DFT results

Compound, System, Method, Remark, Result
one Mo atom on free-standing monolayer 1H-MoTe2 with O in place of one Te of the upper face, -, rev-vdW-DF2 on r2SCAN+rVV10 geometries, not checked against measurements, "E_b for penetration through the sheet, from the most stable site 3.96 eV"
SiO2 film on the Si(110) substrate, Si atom (bonded to 3 Si at 2.36 to 2.41 Å; 2.1 Å from the defect's centre; 3.2 Å into the Si from the interface) at a Si vacancy (charge -2; 4.8 Å into the Si from the interface) in a stack, r2SCAN ΔSCF on HSE06 geometries, atoms' shifts narrowly missed their lab check; one small model of the interface; the frozen core made Si's shifts 12% too large in test molecules, Si 2p core-level binding-energy shift ΔE_B from the average peak position inside the pristine silicon -1.02 eV
diamond cubic Si, platinum on a lattice site (Pt(Si)), r2SCAN with HSE06 band edges, "not converged with the cell's size; unreliable, as a larger cell changes the relaxation energy greatly", avg. phonon energy (e⁻ capture at q = +1) 34 meV
gaseous c-C4H2F4, "name: 3,3,4,4-tetrafluorocyclobutene", ωB97M-V//ωB97X-D3(BJ), not checked against measurements, adiabatic ionization energy (rearranged cation) 10.41 eV; anion vertical detachment energy 0.86 eV